First-principles data

* Be₂Ge₂PBi₂As (P1): PBEsol atomic volume 22.5 Å3/atom
* Ba₂MgSbO₆ (Fm-3m): r²SCAN atomic volume 13.8 Å3/atom
* Cs₂BrClF₄ (P2/m): PBEsol atomic volume 26.8 Å3/atom
* In₅GaAs₃PSb₂ (P1), -1.2% biaxial strain in the (010) plane: PBEsol atomic volume 28.4 Å3/atom
* Ba₂TaO₄ (I4/mmm), at 2 GPa: SevenNet-0 (machine-learned potential) atomic volume 16.3 Å3/atom
* In₂AlGaO₆ (Cm): LDA atomic volume 11.9 Å3/atom
* ordered CdS₀.₂₅Te₀.₇₅ (P3m1): PBEsol+D3(BJ) atomic volume 30.3 Å3/atom
* In2Al3As3P2 (R3m): SevenNet-l3i5 (machine-learned potential) atomic volume 24.8 Å3/atom